Computed values

Sr4NF5 (space group Immm), 300 K by r²SCAN → cubic force at classical thermal amplitudes (% of harmonic) 21, percentage contribution of four-phonon processes to the scattering of heat-carrying phonons 11, percentage of lattice thermal conductivity from wave-like tunnelling 9
Pr2Ti2O5S2 (space group I4/mmm), holes by r2SCAN + SOC (remark: The undoped crystal's own electrons and holes change the coefficient by 10 μV/K or more up to 10¹⁸ per cm³ at 900 K, and the second set's often at heavier doping and lower temperature too. Those values hang on the gap, and on giving electrons and holes the same relaxation time. r2SCAN usually makes a gap too narrow. In the DFT code and without spin-orbit coupling, HSE06 gives these bands a gap of 2.05 eV) → Seebeck coefficient (1e+18 cm⁻³ doping, 900 K) 613 μV K⁻¹, Seebeck coefficient (1e+19 cm⁻³ doping, 900 K) 459 μV K⁻¹, Seebeck coefficient (1e+20 cm⁻³ doping, 900 K) 271 μV K⁻¹, Seebeck coefficient (1e+21 cm⁻³ doping, 900 K) 145 μV K⁻¹
AlB2-type NbB2 (space group P6/mmm), at 300 K by r²SCAN → cubic force at classical thermal amplitudes (% of harmonic) 14, percentage contribution of four-phonon processes to the scattering of heat-carrying phonons 10, percentage of lattice thermal conductivity from wave-like tunnelling 0.00
Ba2BiMnS5 (space group Cmc2_1) by r2SCAN+rVV10 (remark: without LO-TO splitting) → ω_max(Γ) 359 1/cm
RbLi(NH2)2 (space group Pnma), electrons by r2SCAN + SOC → maximum power factor per unit relaxation time (PF/τ) at room temperature 2.8 ×10¹⁰ W/(m K² s), maximum power factor per unit relaxation time (PF/τ) at 600 K 8.1 ×10¹⁰ W/(m K² s), maximum power factor per unit relaxation time (PF/τ) at 900 K 14 ×10¹⁰ W/(m K² s)
CoTi2O2(PO4)2 (space group P2_1/c) by r2SCAN+U (remark: without LO-TO splitting) → ω_max(Γ) 1144 1/cm
perovskite thulium cobaltite, 600 K by r2SCAN+U → κL,a 5.4 W/(m·K), κph ∥ b 4.8 W/(m·K), κ_lat (c axis) 4.7 W/(m·K)
K4SrU3O12 (space group Im-3m), holes by r2SCAN + SOC → Seebeck coefficient (1e+18 cm⁻³ doping, 300 K) 603 μV K⁻¹, Seebeck coefficient (1e+19 cm⁻³ doping, 300 K) 405 μV K⁻¹, Seebeck coefficient (1e+20 cm⁻³ doping, 300 K) 215 μV K⁻¹, Seebeck coefficient (1e+21 cm⁻³ doping, 300 K) 71 μV K⁻¹
Ba3Er2Cu2PtO10 (space group C2/m), at 600 K by r²SCAN → frequency at which the normalised accumulated lattice thermal conductivity for 100 nm crystallites reaches 50% 56 1/cm, frequency at which the normalised accumulated lattice thermal conductivity for 100 nm crystallites reaches 90% 289 1/cm
Gadox (gadolinium oxysulfide) by r²SCAN → shortest Gd–O bond length 2.30 Å, shortest Gd–S bond length 2.91 Å
pilsenite (Bi4Te3) by r2SCAN+rVV10 → average vibrational frequency of the bismuth atoms 71 1/cm, average vibrational frequency of the tellurium atoms 89 1/cm
IrSiS (space group P21/c) by r²SCAN → shortest Si–S bond length 2.27 Å, shortest Ir–Si bond length 2.32 Å
Ba3Hf2ZrO9 (space group P-3m1) by r²SCAN (remark: without LO-TO splitting) → ω_max(Γ) 791 1/cm
β-beryllium oxide by r²SCAN → max. phonon frequency 1171 1/cm, frequency of the highest longitudinal optical (LO) mode at the Γ point 1171 1/cm, average phonon frequency 624 1/cm, first-moment Debye temperature 1198 K, width of the largest phonon bandgap 0 1/cm, ZPVE 116.1 meV atom⁻¹ [measured: BeO (P63mc): Debye temperature 1173 K; BeO (wurtzite, P63mc): zone-centre LO phonon 1085 cm⁻¹ (single crystal, A1)]
palladium tetrafluoride (PdF4) (space group Fdd2) by r²SCAN → position of the strongest Raman peak 536 1/cm, percent area of the most intense Raman band 32, Raman scattering efficiency of the most intense mode 2500 ×10⁻⁹ per cm per sr, Raman scattering efficiency dS/dΩ summed over all modes 7900 ×10⁻⁹ per cm per sr, average ion-clamped dielectric constant 4.04
ramsdellite MnO2 (space group Pnma) by HSE → electronic dielectric constant 7.11, real part of the refractive index 2.67, optical anisotropy Δn 0.666, reflectance R (hν < Eg) 0.207, electronic polarizability 4.79 Å³ per formula unit [measured: MnO2 (pyrolusite, P42/mnm): refractive index 2.4 (at 589 nm)]